Crystal, Space group, System, Theory, Remark, Magnetic moment [μB/atom]
hexagonal Cu3Ni, P-6m2, -, DFT (LDA), -, 0.00
monoclinic PtPdFe2Te8, C2/m, -, DFT-PBEsol, -, 0.12
cubic SnCoIrSc, F-43m, "(110) face, thickness t = 8.9 Å", r2SCAN+rVV10, -, 0.29
orthorhombic RhY3O7, C2221, -, DFT-r2SCAN, -, 0.18
hexagonal MnBr2, P63mc, "atomically thin sheet, 2L", DFT-HSE06, -, 1.67
Co, P6/mmm, "(0001) surface, 4.0 Å film", optPBE-vdW, -, 1.76
tetragonal Co3Ir4Ru, P4/mmm, -, r2SCAN-L, -, 0.51
orthorhombic Co5Mo2Cr, Cmmm, -, SCAN+rVV10, doubtful, 0.26
orthorhombic NiCu2O3, Pmmn, "(010) face, thickness t = 9.3 Å", DFT (LDA), not the ground state; doubtful, 0.01
Pt5Ti, -, "(100)-cut slab, ~10 Å thick, outermost Pt replaced by Co", vdW-DF-cx, doubtful, 0.51
LiAg3Ru2O6, C2/m, -, HSE12, -, 0.33
tetragonal Pt5Co3Fe2, P4/mmm, "(110) face, thickness t = 7.6 Å", DFT-r2SCAN, -, 1.48